BEEF-vdW predicts that the AuSnAs(11-20) surface (P3m1, #156) (9.8 Å thin film) (remark: doubtful: it includes the strain energy of another functional's geometry) has a specific surface energy of 0.50 J m⁻².
SevenNet-l3i5 (machine-learned potential) predicts that the MgLa2HfO6(11-20) surface (R-3, #148) (5.7 Å thin film) has a specific surface energy of 0.89 J m⁻².
SCAN predicts that the CaO2(010) surface (Pna21, #33) (3.6 Å thin film) (remark: doubtful: it includes the strain energy of another functional's geometry) has a specific surface energy of 1.07 J m⁻².
SOGGA gives the LaCrSe3(010) surface (Pnma, #62) (7.9 Å thin film) (remark: doubtful: it includes the strain energy of another functional's geometry) a specific surface energy of 0.89 J m⁻².
PBEsol gives the Pb2CdSeTe2(11-20) surface (P3m1, #156) (4.4 Å thin film) a specific surface energy of 0.21 J m⁻².
HSE06 predicts that the (10-10) surface of YbCdSn (P-62m) (6.5 Å film) (remark: doubtful: it includes the strain energy of another functional's geometry) has a specific surface energy of 0.97 J m⁻².
r²SCAN+rVV10 predicts that the (100) surface of Mn2CoAl2B2 (Cmmm) (5.7 Å film) (remark: doubtful: it includes the strain energy of another functional's geometry) has a specific surface energy of 2.91 J m⁻².
HSE06 predicts that the Sc2O(001) surface (I41/amd, #141) (12.0 Å thin film) (remark: doubtful: it includes the strain energy of another functional's geometry) has a specific surface energy of 1.15 J m⁻².
vdW-DF-cx gives the Sc3GaAlN5(010) surface (Imm2, #44) (4.4 Å thin film) (remark: doubtful: it includes the strain energy of another functional's geometry) a specific surface energy of 1.35 J m⁻².
r2SCAN gives the In4PAsSb2(11-20) surface (P3m1, #156) (11.0 Å thin film) a specific surface energy of 0.38 J m⁻².
PET-MAD-S 1.6 (machine-learned potential) gives the (10-10) surface of Li2NbF6 (P-31m) (17.1 Å film) a specific surface energy of 0.38 J m⁻².
HSE06 predicts that the (001) surface of PtCu5Zn6 (Immm) (5.7 Å film) (remark: doubtful: it includes the strain energy of another functional's geometry) has a specific surface energy of 1.27 J m⁻².
r2SCAN gives the perovskite CaNbO3(001) surface (10.9 Å thin film) a specific surface energy of 1.37 J m⁻².
PET-OMat-S (machine-learned potential) predicts that the (11-20) surface of Ga3Al2P2Sb3 (R3m) (8.3 Å film) has a specific surface energy of 0.45 J m⁻².
HISS predicts that the (110) surface of rock-salt ScSe (Fm-3m) (15.3 Å film) (remark: doubtful: it includes the strain energy of another functional's geometry) has a specific surface energy of 0.83 J m⁻².
r2SCAN gives the Hf2ZrCoCu2Al3(010) surface (Amm2, #38) (11.1 Å thin film) a specific surface energy of 2.15 J m⁻².
PBEsol predicts that the CdGaNO(100) surface (Pca21, #29) (11.6 Å thin film) has a specific surface energy of 1.21 J m⁻².
optB88-vdW predicts that the Pd2Te3(11-20) surface (R-3m, #166) (4.0 Å thin film) (remark: doubtful: it includes the strain energy of another functional's geometry) has a specific surface energy of 0.55 J m⁻².
LDA gives the (10-11) surface of Nb7Rh6 (R-3m) (8.9 Å film) (remark: doubtful: it includes the strain energy of another functional's geometry) a specific surface energy of 2.99 J m⁻².
EAM (force field) gives the Fe2Pt2Pd5(010) surface (C2/m, #12) (5.7 Å thin film) a specific surface energy of 1.94 J m⁻².
r2SCAN gives the NiTi(001) surface (P21/m, #11) (9.3 Å thin film) a specific surface energy of 1.86 J m⁻².
HSE06 gives the BaCuZn2(11-20) surface (R-3m, #166) (6.4 Å thin film) (remark: doubtful: it includes the strain energy of another functional's geometry) a specific surface energy of 0.68 J m⁻².
HSE06 gives the CsHg2GaTe4(001) surface (I222, #23) (14.1 Å thin film) a specific surface energy of 0.08 J m⁻².
optB88-vdW predicts that the WPt5(010) surface (Cmmm, #65) (5.9 Å thin film) (remark: doubtful: it includes the strain energy of another functional's geometry) has a specific surface energy of 1.96 J m⁻².